Calculated properties

At the HSE06 on r²SCAN+rVV10 geometries level, a free-standing (001) slab of monoclinic (P21/c) ZrO2 with 6 cation layers (H2O uptake: 1 per 27 Å² per face) (remark: not checked against measurements; sensitive to the arrangement of H; the k-mesh can miss a band edge) shows an electron affinity from the bulk CBM, averaged over both surfaces of 2.58 eV.